Computed values

* amorphous In-Ga-Zn-O (In:Ga:Zn = 1:2:1), O atom (bonded to 2 Ga and 1 Zn; 3.69 Å from the defect) at interstitial H (charge +1; as a hydroxyl; nearest metals Ga at 2.5 Å, Ga at 2.5 Å, Zn at 2.9 Å, In at 3.0 Å and In at 3.9 Å): r2SCAN (remark: such values missed their lab check; a learned potential made the glass) quadrupole coupling C_Q of ¹⁷O 5.15 MHz, field-gradient asymmetry η 0.39
* amorphous In-Ga-Zn-O (In:Ga:Zn = 10:1:1), O atom (bonded to 3 In and 1 Ga; 2.74 Å from the defect) at an O vacancy holding two H (charge +2; as one H on metal and a hydroxyl; the missing O was bonded to 2 Ga and 1 Zn; nearest metals Ga at 1.8 Å, Zn at 1.9 Å, Ga at 2.8 Å, Ga at 3.2 Å and In at 3.5 Å): LAK on r²SCAN geometries (remark: such values missed their lab check; a learned potential made the glass) quadrupole coupling C_Q of ¹⁷O -2.54 MHz
* amorphous In-Ga-Zn-O (In:Ga:Zn = 1:4:1), O atom (bonded to 2 In and 2 Ga at 1.89 to 2.55 Å), defect-free, melt-quenched sample 3: r²SCAN with semicore states (remark: such values missed their lab check; a learned potential made the glass) quadrupole coupling C_Q of ¹⁷O -3.22 MHz
* amorphous gallium zinc oxide with an atomic Ga:Zn ratio of 5:1, O atom (bonded to 3 Ga; 3.91 Å from the defect) at interstitial H (charge -1; as a hydroxyl; nearest metals Ga at 2.3 Å, Ga at 2.4 Å, Ga at 2.6 Å, Ga at 2.7 Å and Zn at 3.1 Å): LAK on r²SCAN geometries (remark: such values missed their lab check; a learned potential made the glass; metals trap two of the electrons) quadrupole coupling C_Q of ¹⁷O 4.51 MHz
* amorphous Ga-Zn oxide (Ga:Zn = 1:1), O atom (bonded to 2 Ga and 1 Zn; 3.97 Å from the defect) at an O vacancy holding one H (charge -1; as H on metal; the missing O was bonded to 2 Ga and 1 Zn; nearest metals Ga at 1.2 Å, Ga at 1.8 Å, Zn at 2.1 Å, Ga at 3.4 Å and Ga at 3.7 Å): LAK on r²SCAN geometries (remark: such values missed their lab check; a learned potential made the glass; metals trap two of the electrons) quadrupole coupling C_Q of ¹⁷O 5.34 MHz
* amorphous indium zinc oxide with an atomic In:Zn ratio of 1:2, O atom (bonded to 2 In and 2 Zn; 3.99 Å from the defect) at interstitial H (charge +1; as a hydroxyl; nearest metals Zn at 2.5 Å, Zn at 2.5 Å, Zn at 2.7 Å, Zn at 2.7 Å and In at 2.8 Å): r2SCAN (remark: such values missed their lab check; a learned potential made the glass) quadrupole coupling C_Q of ¹⁷O 2.50 MHz, field-gradient asymmetry η 0.64
* amorphous gallium zinc oxide with an atomic Ga:Zn ratio of 2:1, O atom (bonded to 2 Ga and 1 Zn; 3.44 Å from the defect) at interstitial H (charge -1; as H on metal; nearest metals Zn at 1.6 Å, Ga at 1.8 Å, Ga at 2.9 Å, Zn at 3.1 Å and Zn at 3.2 Å): r2SCAN (remark: such values missed their lab check; a learned potential made the glass; usually not the lowest form at this charge) quadrupole coupling C_Q of ¹⁷O 6.02 MHz, field-gradient asymmetry η 0.56
* a-InGaZnO4 cooled at a rate of 3 × 10¹² K/s, O atom (bonded to 1 In, 1 Ga and 1 Zn at 1.84 to 2.16 Å), defect-free, melt-quenched sample 6: LAK on r²SCAN geometries (remark: such values missed their lab check; a learned potential made the glass) quadrupole coupling C_Q of ¹⁷O 5.07 MHz
* amorphous In-Ga-Zn-O (In:Ga:Zn = 2:1:3), O atom (bonded to 2 In and 1 Ga at 1.87 to 2.15 Å), defect-free, melt-quenched sample 5: r²SCAN with semicore states (remark: such values missed their lab check; a learned potential made the glass) quadrupole coupling C_Q of ¹⁷O 4.44 MHz
* amorphous indium zinc oxide with an atomic In:Zn ratio of 5:1, O atom (bonded to 3 In and 1 Zn; 2.56 Å from the defect) at an O vacancy (charge +2; the missing O was bonded to 2 In and 1 Zn; nearest metals Zn at 2.1 Å, In at 2.5 Å, In at 2.5 Å, Zn at 2.6 Å and In at 3.4 Å): LAK on r²SCAN geometries (remark: such values missed their lab check; a learned potential made the glass; the sign means little, as η is near 1) quadrupole coupling C_Q of ¹⁷O 1.10 MHz
* amorphous indium gallium oxide with an atomic In:Ga ratio of 1:2, O atom (bonded to 1 In and 2 Ga; 3.73 Å from the defect) at an O vacancy holding two H (charge +2; as one H on metal and a hydroxyl; the missing O was bonded to 3 Ga; nearest metals Ga at 2.0 Å, Ga at 2.1 Å, Ga at 2.3 Å, Ga at 2.8 Å and Ga at 3.1 Å): HSE06 on r²SCAN geometries (remark: such values missed their lab check; a learned potential made the glass) quadrupole coupling C_Q of ¹⁷O 5.37 MHz
* amorphous In-Ga-Zn-O (In:Ga:Zn = 3:2:1), O atom (bonded to 2 In, 1 Ga and 1 Zn; 3.27 Å from the defect) at an O vacancy holding two H (charge +2; as one H on metal and a hydroxyl; the missing O was bonded to 2 In and 2 Ga; nearest metals Ga at 1.7 Å, In at 2.3 Å, In at 2.4 Å, Ga at 2.6 Å and In at 3.5 Å): LAK on r²SCAN geometries (remark: such values missed their lab check; a learned potential made the glass; the sign means little, as η is near 1) quadrupole coupling C_Q of ¹⁷O 2.13 MHz
* amorphous In-Ga-Zn oxide (In:Ga:Zn = 4:1:1), O atom (bonded to 1 In and 3 Zn; 2.69 Å from the defect) at an O vacancy (charge +2; the missing O was bonded to 3 In and 2 Zn; nearest metals In at 2.3 Å, Zn at 2.5 Å, In at 2.5 Å, Zn at 2.5 Å and In at 2.6 Å): r2SCAN (remark: such values missed their lab check; a learned potential made the glass; includes a lasting rearrangement of the glass) quadrupole coupling C_Q of ¹⁷O 2.87 MHz, field-gradient asymmetry η 0.21
* amorphous Ga2O3, O atom (bonded to 3 Ga at 1.85 to 1.86 Å), defect-free, quenched sample 7: r²SCAN with semicore states (remark: such values missed their lab check; a learned potential made the glass) quadrupole coupling C_Q of ¹⁷O 3.68 MHz
* amorphous indium zinc oxide with an atomic In:Zn ratio of 1:5, O atom (bonded to 4 Zn; 3.83 Å from the defect) at an O vacancy (charge +2; the missing O was bonded to 4 Zn; nearest metals Zn at 2.1 Å, Zn at 2.4 Å, Zn at 2.5 Å, Zn at 3.1 Å and Zn at 3.2 Å): r2SCAN (remark: such values missed their lab check; a learned potential made the glass; includes a lasting rearrangement of the glass) quadrupole coupling C_Q of ¹⁷O 1.22 MHz, field-gradient asymmetry η 0.82
* amorphous indium gallium oxide with an atomic In:Ga ratio of 2:1, O atom (bonded to 3 In and 1 Ga; 3.22 Å from the defect) at an O vacancy (charge 0; the missing O was bonded to 3 In and 1 Ga; nearest metals In at 2.0 Å, In at 2.1 Å, In at 2.1 Å, Ga at 2.3 Å and Ga at 4.0 Å): LAK on r²SCAN geometries (remark: such values missed their lab check; a learned potential made the glass; it may ionize in a larger cell) quadrupole coupling C_Q of ¹⁷O -2.14 MHz